| Compound | Case | Functional | Remark | Gibbs free energy of activation ΔG‡ at 25 °C for the greatest climb from the reactants or any previously reached minimum [kJ mol⁻¹] | log10 of the per-bond transition state theory rate in s⁻¹ at 25 °C in 1 M etchant |
|---|---|---|---|---|---|
| Si–Si bond-breaking reaction in H2O solution between the OH⁻ anion and a corner SiF-Si unit of the H-saturated Si10 cage representing a silicon (111) facet | 3 added explicit waters, c(etchant) = 1 mol/L, along the associative path | ωB97M-V/C-PCM//B3LYP-D4 | this method missed its lab check | 50.6 | 3.9 |
| the aqueous cleavage of the Si-O bond of Si(OSiH3)2F-OSiH3 (a cluster model of SiO2) by water (helped by ethylenediamine) | 3 further explicit waters, etchant at 1 mol/L, associative path | r²SCAN-D4/SMD//B3LYP-D4 | this method missed its lab check | 41.3 | 5.6 |